At the PET-OMAD-S (machine-learned potential) level, AuCu₂ (Immm) shows a B0 of 154 GPa. At the PET-OMat-S+D3(BJ) (machine-learned potential) level, KNaS (P4/nmm) shows a B0 of 25 GPa. According to DFT-r2SCAN, D022 MoNi₃ (I4/mmm) has a B0 of 256 GPa. According to DFT-HSE06, VCu3 (Pm-3m) has a B0 of 113 GPa. According to GAM, MgZnAl (F4̄3m) has a B0 of 56 GPa. At the BEEF-vdW level, MoTaSe₄ (P6̄m2) shows a B0 of 28 GPa. At the PET-MAD-S 1.6 (machine-learned potential) level, PdCl₃F (Cm) shows a B0 of 33 GPa. At the SevenNet-0 (machine-learned potential) level, La3As2Se (Immm) shows a B0 of 66 GPa.